DFT results

PET-OMat-S (machine-learned potential) run on PdGa2Al2Ge (R3m, rhombohedral), (11-20) facet, 4.3 Å thin film finished: γ_surf = 0.7 J m-2
DFT-PBEsol run on BaNiS2 (P4/nmm, tetragonal), (100) facet, 8.8 Å thin film (remark: doubtful: it includes the strain energy of another functional's geometry) finished: γ_surf = 0.7 J m-2
DFT (r2SCAN) run on Al2O3 (R-3), (11-20) surface, 7.2 Å film finished: γ_surf = 2.0 J m-2 [expt.: Al2O3 (phase not stated): mean surface energy 0.905 J/m² (face)]
PET-OMat-S (machine-learned potential) run on Ta2NbSi6 (C222, orthorhombic), (001) facet, 19.8 Å thin film finished: γ_surf = 2.0 J m-2
DFT (LDA) run on orthorhombic cesium lead tribromide, (010) facet, 4.5 Å thin film (remark: doubtful: it includes the strain energy of another functional's geometry) finished: γ_surf = 0.3 J m-2
DFT-PBE run on B2 IrAl (Pm-3m), (110) surface, 14.8 Å film (remark: doubtful: it includes the strain energy of another functional's geometry) finished: γ_surf = 1.9 J m-2
SevenNet-0 (machine-learned potential) run on SrFe2As2 (I4/mmm), (101) surface, 7.4 Å film finished: γ_surf = 0.9 J m-2
DFT-PBE run on Ni2Si (dinickel silicide) (Fm-3m, cubic), (110) facet, 9.4 Å thin film finished: γ_surf = 1.6 J m-2
PBEsol+D3(BJ) run on ZB gallium(III) arsenide, (110) facet, 6.0 Å thin film (remark: doubtful: it includes the strain energy of another functional's geometry) finished: γ_surf = 1.0 J m-2 [expt.: surface energy 0.86 J/m² (zinc-blende, (110) face)]
PET-OMat-S (machine-learned potential) run on CoNiGe2Si2 (R-3m, rhombohedral), (11-20) facet, 7.7 Å thin film finished: γ_surf = 1.2 J m-2
PW91 run on SrHBr (strontium hydride bromide) (P4/nmm, tetragonal), (100) facet, 12.5 Å thin film (remark: doubtful: it includes the strain energy of another functional's geometry) finished: γ_surf = 0.4 J m-2
DFT-PBEsol run on Sc3Al2N5 (C2/m, monoclinic), (100) facet, 13.2 Å thin film finished: γ_surf = 3.1 J m-2
PBEsol+D3 run on Ag2AlGaAs2I2 (C2, monoclinic), (100) facet, 6.1 Å thin film (remark: doubtful: it includes the strain energy of another functional's geometry) finished: γ_surf = 0.5 J m-2
DFT (r2SCAN) run on In2AlP2As (Imm2, orthorhombic), (100) facet, 8.3 Å thin film (remark: doubtful: it includes the strain energy of another functional's geometry) finished: γ_surf = 0.7 J m-2
DFT-PBE run on CaC2-type strontium dicarbide, (110) facet, 5.8 Å thin film finished: γ_surf = 0.3 J m-2
AM05 run on Ta2WSi6 (C222, orthorhombic), (001) facet, 19.6 Å thin film (remark: doubtful: it includes the strain energy of another functional's geometry) finished: γ_surf = 2.6 J m-2
DFT (r2SCAN) run on TiGeSi (C2/c), (110) surface, 7.6 Å film (remark: doubtful: it includes the strain energy of another functional's geometry) finished: γ_surf = 2.0 J m-2
LAK run on TiO2(B) (C2/m), (001) surface, 12.5 Å film (remark: doubtful: it includes the strain energy of another functional's geometry) finished: γ_surf = 0.6 J m-2 [expt.: TiO2 (rutile, P42/mnm): mean surface energy 2.2 J/m² (calorimetry)]
MACE-MPA-0 (machine-learned potential) run on PdNi4 (R-3m, rhombohedral), (10-11) facet, 6.7 Å thin film finished: γ_surf = 2.2 J m-2
EAM (force field) run on MoSi2-type Au2Al, (110) facet, 11.7 Å thin film finished: γ_surf = 0.9 J m-2
DFT-PBE run on Fe2NiO3 (I4/mmm, tetragonal), (001) facet, 19.5 Å thin film (remark: doubtful) finished: γ_surf = -0.1 J m-2
DFT-PBEsol run on Mg2Pt3O8 (R-3m), (0001) surface, 14.5 Å film finished: γ_surf = 0.7 J m-2
DFT-PBE run on tetrarooseveltite (bismuth(III) arsenate), (001) facet, 8.9 Å thin film finished: γ_surf = 0.4 J m-2
MACE-MPA-0 (machine-learned potential) run on WPtPd (Imm2, orthorhombic), (100) facet, 5.5 Å thin film finished: γ_surf = 2.5 J m-2